Simulation summary

Nb3W2 in C2/m by PBEsol (remark: without LO-TO splitting) -> highest optical phonon frequency at Γ 261 cm^-1